Computed values

When the (0001) surface plane of trigonal SrCd2As2 (P-3m1) (22.0 Å thick layer) is calculated with SevenNet-l3i5 (machine-learned potential), the surface formation energy is 0.35 J/m2.
We ran GGA-PBEsol on the (001) surface plane of orthorhombic CoRu (Cmcm) (11.7 Å thick layer) and found that its surface formation energy is 3.12 J/m2.
When the (11-20) surface plane of rhombohedral AuGaAl (R-3m) (6.4 Å thick layer) is calculated with PET-MAD-S 1.6 (machine-learned potential), the surface formation energy is 1.08 J/m2.
We ran GGA-PBE on the (10-10) surface plane of trigonal HfNbAlC (P-3m1) (11.1 Å thick layer) and found that its surface formation energy is 2.58 J/m2.
When the (010) surface plane of orthorhombic InAl2Sb3 (Imm2) (13.5 Å thick layer) is calculated with PBE+D3(BJ) (remark: doubtful: it includes the strain energy of another functional's geometry), the surface formation energy is 0.74 J/m2.
We ran GGA-PBE on the (010) surface plane of monoclinic ordered In0.6Ga0.4As (Cm) (6.4 Å thick layer) and found that its surface formation energy is 0.50 J/m2.
We ran GGA-PBE on the (11-20) surface plane of rhombohedral ordered Ga0.6Al0.4P0.4As0.6 (R3m) (8.0 Å thick layer) and found that its surface formation energy is 0.66 J/m2.
We ran GGA-PBEsol on the (11-20) surface plane of rhombohedral CoAuIn2Al2 (R-3m) (8.4 Å thick layer) (remark: doubtful: it includes the strain energy of another functional's geometry) and found that its surface formation energy is 1.16 J/m2.
When the (110) surface of HfTiSi4 (F222) (8.5 Å film) is calculated with GGA-PBE, the surface formation energy is 2.10 J/m2.
When the (101) surface plane of theta-Al2Cu (5.6 Å thick layer) is calculated with EAM (force field), the surface formation energy is 1.19 J/m2.
When the (11-20) surface plane of trigonal InGa2Sb2Bi (P3m1) (6.7 Å thick layer) is calculated with GGA-PBEsol, the surface formation energy is 0.47 J/m2.
We ran DFT-LDA on the (110) surface plane of orthorhombic PtNi5 (Pmmm) (8.4 Å thick layer) (remark: doubtful: it includes the strain energy of another functional's geometry) and found that its surface formation energy is 2.56 J/m2.
We ran PET-MAD-S 1.6 (machine-learned potential) on the (001) surface plane of orthorhombic AlSc2N3 (Immm) (4.6 Å thick layer) and found that its surface formation energy is 3.33 J/m2.
We ran DFT-LDA on the (110) surface plane of rock-salt scandium nitride (Fm-3m) (7.9 Å thick layer) (remark: doubtful: it includes the strain energy of another functional's geometry) and found that its surface formation energy is 3.23 J/m2.
When the (001) surface plane of monoclinic KSbSe2 (P2/c) (18.8 Å thick layer) is calculated with GGA-PBE, the surface formation energy is 0.12 J/m2.
We ran PET-MAD-S 1.6 (machine-learned potential) on the (001) surface plane of rock-salt barium oxide (Fm-3m) (14.0 Å thick layer) and found that its surface formation energy is 0.45 J/m2.